Simulation summary

GGA-PBEsol run on AgCuTi (I4mm, No. 107) finished: E_form = 0.0 eV per atom